{"formula": "Ge3Se2S", "sg": "C2/m", "xc": "HSE06 + SOC", "intrinsic conductivity normalised by the scattering time τ along the axis of highest σ at 300 K [×10¹⁸ per Ω m s]": 0.042, "intrinsic conductivity normalised by the scattering time τ along the axis of highest σ at 600 K [×10¹⁸ per Ω m s]": 0.74, "intrinsic conductivity normalised by the scattering time τ along the axis of highest σ at 900 K [×10¹⁸ per Ω m s]": 2.6, "undoped σ/τ along the second-best conducting axis at 300 K [×10¹⁸ per Ω m s]": 0.040, "undoped σ/τ along the second-best conducting axis at 600 K [×10¹⁸ per Ω m s]": 0.74, "undoped σ/τ along the second-best conducting axis at 900 K [×10¹⁸ per Ω m s]": 2.6}
{"formula": "CdGa4As4Se", "sg": "R3m", "xc": "r²SCAN", "remark": "without LO-TO splitting", "highest-frequency Γ mode without LO–TO splitting [cm^-1]": 272}